am-InGaZnO4, In atom (neighbours O at 2.07, 2.12, 2.13, 2.16 and 2.18 Å; nearest metal Zn at 3.19 Å; 4.91 Å from the defect) at an O vacancy holding one H (charge 0; as H on metal; the missing O was bonded to 2 In and 1 Zn; nearest metals In at 2.0 Å, In at 2.0 Å, Zn at 2.2 Å, Ga at 2.9 Å and Ga at 3.0 Å) / LAK on r2SCAN geometries (remark: not checked against measurements; a learned potential made the glass; it may ionize in a larger cell; the isotropic part lacks core polarization; this form is never the stable one in HSE06) / isotropic ¹¹⁵In hyperfine coupling: 49.2 MHz / principal ¹¹⁵In hyperfine value (smallest in size): 47.0 MHz / principal ¹¹⁵In hyperfine value (middle in size): 47.5 MHz / principal ¹¹⁵In hyperfine value (largest in size): 53.0 MHz